Q: What does rev-vdW-DF2//r2SCAN+rVV10 give for the reaction Si2Cl6(g) → Si2Cl5* + Cl* (dissociative adsorption) at the two atoms of one dimer (bare Si and bare Si) on otherwise saturated H/Si(001)-(2×1) surface (2.36 nm² cell) (remark: r2SCAN+rVV10 missed its lab check on barriers)?
A: The activation energy from the adsorbed state is 0.12 eV, the transition-state energy relative to the separated reactants is -0.41 eV, the Ea (reverse) is 2.23 eV and the effective activation barrier E_eff (maximum height of any state above any preceding state) is 0.12 eV.

Task: estimate the RPBE//r2SCAN+rVV10 result for the reaction C5H5* → C5H4* + H* (ligand's decomposition on a metal; following CpH → C5H5* + H) on Ru(0001) clean surface (1.01 nm² cell).
Answer: energy barrier 0.95 eV and energy barrier of the reverse step 0.55 eV